{"formula": "Ba2Cd3Ag", "sg": "R-3m", "xc": "rVV10", "N(E) within ~0.2 eV of EF [states/eV per atom]": 0.892}